DFT results

| Compound | Symmetry | Functional | Remark | Heat of formation [eV per atom] | experiment |
|---|---|---|---|---|---|
| WZrO4 | Imm2 | GGA-PBEsol | - | -2.32 | - |
| YSc2In3N6 | P3m1 | DFT-LDA | doubtful: it includes the strain energy of another functional's geometry | -1.08 | - |
| BePb2S3 | Immm | HSE | doubtful: it includes the strain energy of another functional's geometry | -0.41 | - |
| AgCuAl2S4 | I-4 | PET-OMAD-S (machine-learned potential) | - | -0.79 | - |
| NbPd | P4/nmm | SCAN | doubtful: it includes the strain energy of another functional's geometry | -0.34 | - |
| TaGaF6 | Fm-3m | HSE | - | -3.00 | - |
| H5NBr2 | Imm2 | vdW-DF3-opt1 | - | -0.59 | - |
| In2Te3 | R-3c | PET-MAD-S 1.6 (machine-learned potential) | - | -0.35 | In2Te3 (β, F-43m): formation enthalpy = -199 kJ/mol |
| Be3Mg5S6Se2 | P3m1 | GGA-PBEsol | - | -1.15 | - |
| CdAlSbTe | R3m | r²SCAN | - | -0.40 | - |
| HfSe | P63/mmc | SCAN | doubtful: it includes the strain energy of another functional's geometry | -1.15 | - |
| Sc2HfO2 | Immm | OFR2 | - | -2.26 | - |